Simulation summary

amorphous SiO2 with a surface OH concentration of 4.1 × 10¹⁴ cm⁻², etch step (*O)Si(OH)3 + H2O(g) → *OH + Si(OH)4(g) (H2O breaking the last Si-O back bond, with a neighbouring group of the surface as the proton's relay; once the site has reacted with 1 H2O), four-coordinate silicon site, initial bond distances to oxygen 1.61, 1.62, 1.63 and 1.64 Å, 1.45 nm² cell / r²SCAN+rVV10 (remark: not checked against measurements; one patch of a glass that a learned potential made; one site of one small amorphous model; the surface is metastable, as it has a lower form) / adsorption energy of the reactant in the initial state, negative when bound -0.79 eV
β-Si3N4(10-10) slab capped with 4.5 NH2/nm² and 4.5 NH/nm², etch step (*N)SiF3 + HF(g) → *NH + SiF4(g) (HF breaking the last Si-N back bond, with a neighbouring group of the surface as the proton's relay; once the site has reacted with 2 HF; the site also has a dative bond to *NH2), 1.32 nm² supercell / HSE06-D3(BJ)//r²SCAN+rVV10 with a CCSD(T) cluster correction (remark: not checked against measurements) / energy of adsorption before reaction (negative = favourable) -0.75 eV / overall reaction energy (isolated reactants to isolated products) -0.44 eV / energy change on forming the adsorbed products from the separated reactants -0.84 eV / desorption energy E_des of the volatile product 0.41 eV